Calculations on 6H-carborundum (P63mc starting geometry) with DFT (PBEsol) yield a lowest optical phonon at the zone centre (negative if imaginary) of 139.7 cm⁻¹ and a mean electronic relative permittivity of 7.196. Experiment gives it an electronic permittivity of 6.7 (6H, 300 K).

With HSE06@PBE, we obtain for MoW2O9 (Cmmm) a calculated band gap of 1.87 eV.